Computed values

The recoil ejection of HfCl from the surface of rearranged form of bare monoclinic HfO2(001), then modified (added HCl: 2.8 per nm²) (center-of-mass impulse on HfCl along the outward normal, with its Hf atom 2.05 Å below the highest atom and 5 Hf-O bonds to the substrate, cell area 1.06 nm², T = 0 K) was studied in r2SCAN molecular dynamics (remark: not checked against measurements), where its outward kinetic energy left to the HfClO(OH) once it has escaped (estimated after a recoil of 17.85 eV) equals 1.14 eV, its outward kinetic energy left to the HfClO(OH) once it has escaped (estimated after a recoil of 19.03 eV) equals 4.01 eV, its outward kinetic energy left to the HfClO(OH) once it has escaped (estimated after a recoil of 21.62 eV) equals 8.03 eV and its outward kinetic energy left to the HfClO(OH) once it has escaped (estimated after a recoil of 27.91 eV) equals 15.06 eV.